With LAK on r2SCAN geometries, we obtain for an O atom (neighbours Ga at 1.89 Å (which has 4 O), Ga at 2.08 Å (5 O), In at 2.27 Å (6 O), In at 2.31 Å (4 O); 2.75 Å from the defect) at an O vacancy holding one H (charge 0; as H on metal; the missing O was bonded to 1 In, 1 Ga and 1 Zn; nearest metals Ga at 1.8 Å, Zn at 2.1 Å, In at 2.5 Å, Zn at 2.7 Å and Zn at 3.2 Å) in InGaZnO4 (amorphous) (remark: a learned potential made the glass; it may ionize in a larger cell; this form is never the stable one in HSE06) a local s spin magnetization inside the PAW sphere of 0.009 electrons and a p component of the local spin magnetization in the PAW sphere of 0.050 electrons.